Computed values

Task: estimate the DFT (r2SCAN) result for neutral helium in an interstitial position in fcc Rh (27-atom cell).
Answer: largest displacement of a host atom 0.136 Å

Task: estimate the HSEsol result for antimony on the sulfur site (site 1 of 4) in PtSn3S8 (space group P-1) (1 in 16) (remark: doubtful).
Answer: calculated widest DOS gap near the Fermi level EF 0.247 eV and total spin magnetic moment of the cell 1 μ_B

Q: What does PET-OMat-S (machine-learned potential) give for Cd4SeS2Te (space group Pmm2)?
A: The volume is 29.4 Å³/atom.

Task: estimate the optB88-vdW result for a two-dimensional (2D) nanosheet of ordered WS0.5Se1.5 (space group C2/m) (2 layers).
Answer: calculated minimum vertical band gap 1.472 eV

Task: estimate the DFT-PBEsol result for Al5GaTi6 (space group C2/m).
Answer: heat of formation -0.43 eV atom⁻¹

Q: What does DFT (LDA) give for Al substituting for Ge in Ge2As2Te5 (space group P-3m1) (1 in 8)?
A: The ΔE_sub is -0.47 eV.

Task: estimate the PBEsol+D3 result for Zn5MgO6(10-10) (space group P31m) (4.9 Å film).
Answer: E_vac − E_CBM 3.76 eV

Task: estimate the RPBE result for a neutral Ga-on-Te antisite in Ga4TeSe2S (space group P3m1) (32-atom cell) (remark: doubtful: the moment doesn't fit the electron count, so bands are partly filled on this k-mesh).
Answer: total spin magnetic moment of the cell 0.772 μ_B and largest local spin magnetic moment μ_spin 0.046 μ_B

Q: What does DFT-PBEsol give for phosphorus on the selenium site in a sheet of Zr2HfSe6 (1 in 24)?
A: The unit-cell parameter a is 6.423 Å, the thickness excluding van der Waals radii is 3.200 Å, the average distance from the dopant site to its 3 nearest neighbors is 2.517 Å and the ΔA_atom/A_atom is -1.128 %.

Q: What does rev-vdW-DF2 give for neutral tungsten on the tellurium site (next to 3 Nb) in WNbTe4 (space group P-6m2) (24-atom cell)?
A: The density of electronic states g(E) within roughly 0.4 eV on either side of the Fermi level is 0.275 states/eV per atom.

Q: What does HSE06+D3(BJ) give for γ-CuI(1 1 0) (4.2 Å film)?
A: The E_vac − E_CBM is 2.19 eV.
Experimentally, CuI (F-43m) has an electron affinity of 3 eV.

Q: What does DFT-PBEsol give for GaAl3N2P2 (space group P3m1)?
A: The bulk modulus B is 113 GPa.

Task: estimate the PBE+D3(BJ) result for ZnLi(1 1 0) (space group Pm-3m) (4.3 Å film).
Answer: vacuum work function 2.96 eV

Q: What does DFT-PBEsol give for silver on the silicon site (site 1 of 2) in SiO2 (space group I-4m2) (10% Ag)?
A: The average distance from the dopant site to its 4 nearest neighbors is 1.956 Å and the relative change in volume per atom is 0.104 %.

Task: estimate the DFT-PBEsol result for Sn8AuPd(0 1 0) (space group C222) (5.9 Å film) (remark: doubtful).
Answer: density of electronic states g(E) within roughly 0.2 eV on either side of the Fermi level 0.181 states/eV per atom

Task: estimate the DFT-PBEsol result for HfTiCN(1 1 0) (space group P4/mmm) (4.4 Å film) (remark: doubtful: it includes the strain energy of another functional's geometry).
Answer: γ_surf 1.98 J m⁻²